Simulation summary

r²SCAN predicts that cubic aluminum nitride (space group F-43m, no. 216) has an average ħω_LO of 113 meV.